Computed values

Ruddlesden–Popper Cs2SnI2Cl2 (I4/mmm)
functional: HSE06+SOC
S_undoped(900 K) with DOS scattering: 197 μV K⁻¹